Computed values

* orthorhombic Ga2IrSc (Cmcm, No. 63): r2SCAN (remark: metallic, and in good metals electrons carry most of the heat) K/G 3.38, longitudinal wave velocity 4.40 km s⁻¹, shear wave velocity 2.03 km s⁻¹, average acoustic velocity 2.28 km s⁻¹, Debye temperature TD 266 K, theoretical minimum κL 0.72 W/mK
* tetragonal SnTlSbBr6 (P42nm, No. 102): r2SCAN+rVV10 heat of formation -0.7 eV/atom
* LaPtAu (C2/m): r2SCAN unscreened Drude plasma energy 3.87 eV, unscreened plasma energy (minimum over polarisation directions) 3.25 eV, lowest plasmon energy 10.88 eV, percentage of solar radiation absorbed by an opaque slab 48 %, visible light transmission (VLT) through a 10 nm film 30 %, spectral width of the indefinite-permittivity range 0.00 eV
* Y3Bi2As (I4/mmm): r2SCAN+rVV10 volume 29 Å^3/atom
* CaMgAu (I4/mmm): r2SCAN volume 24 Å^3/atom
* triclinic PuInBa2O6 (P-1, No. 2): r2SCAN net spin moment 0.3 μ_B/atom
* orthorhombic AlNi2La2 (Cmmm, No. 65): r2SCAN volume 22 Å^3/atom
* NaMg2RhH8 (P-3m1): r2SCAN heat of formation -0.3 eV/atom